First-principles data

crystal, space group, case, functional, remark, result
cubic BaSrTiSnO6, #216, -, PBE, doubtful, mean electron effective mass 2.67 m_e
trigonal ordered GaTe0.5Se0.5, #156, "freestanding sheet, 3-layer stack", PBE+D3(BJ), -, cleavage energy 0.3 J/m2
Ta2NbGe3Si3, C2, "(001) surface, 6.7 Å film", LDA, -, density of states within about 0.2 eV of the Fermi level 0.792 states/eV per atom
MnFeNi6, Fm-3m, "Co substituting for Ni, 1 in 24", r²SCAN, -, density of states within about 0.4 eV of the Fermi level 0.529 states/eV per atom; spin polarisation near the Fermi level -41.05 %; net spin moment of the cell 44.1 μB; largest spin moment on one atom 3.500 μB
trigonal Si3GeSn2, #156, -, r²SCAN, -, volume 25 Å³/atom
intermetallic RhPd2, -, "thin film exposing the (0001) face, ~14 Å slab cut parallel to {111} of the cubic parent structure, with Pt occupying the outermost Pd sites", PBE, -, net magnetic moment 0.1 μB/atom
monoclinic intermetallic Co3Ir6Ag2Cu, #6, -, PBE, doubtful: it includes the strain energy of another functional's geometry, energy of mixing from Co9Ag2Cu and Ir9Ag2Cu in the Pm structure 3.846 meV/atom
monoclinic ordered Hf0.75Ti0.25Se2, #12, "freestanding sheet, 2-layer stack", LDA, doubtful, density of states within about 0.2 eV of the Fermi level 0.121 states/eV per atom
cubic intermetallic CaCd3, #221, "neutral Cd self-interstitial (Cd_i), 32-atom supercell, Cd-rich conditions", PBE, doubtful: it includes the strain energy of another functional's geometry, formation energy -0.8 eV
body-centered cubic K, -, -, WC, -, density of states within about 0.4 eV of the Fermi level 0.766 states/eV per atom
trigonal ordered Mg0.5Zn0.5S0.5Se0.5, #156, "Sb substitutional on S (SbS) (next to 4 Zn), 1/12 substitution", PBE+D3(BJ), "doubtful: the moment doesn't fit the electron count, so bands are partly filled on this k-mesh", net spin moment of the cell 0.777 μB; largest spin moment on one atom 0.381 μB
monoclinic SnSi2O6, #5, "P substitutional on O (PO) (site 2 of 3), 1/24 substitution", PBEsol, -, substitution energy 6.1 eV
rhombohedral ordered Mg0.5Zn0.5Se (11-20) surface, #160, thickness t = 12.4 Å, r²SCAN, -, computed smallest direct gap 2.682 eV
trigonal ordered Sn0.75Ge0.25SSe, #156, "freestanding sheet, 1-layer", LDA, doubtful, ionization energy 6.4 eV
pyrite-type OsS2, -, "P substitutional on S (PS), 1/32 substitution", r²SCAN, doubtful, density of states within about 0.4 eV of the Fermi level 0.156 states/eV per atom
tetragonal ordered In0.75Ga0.25Te (100) surface, #121, thickness t = 4.1 Å, PBEsol, -, surface energy 0.3 J/m2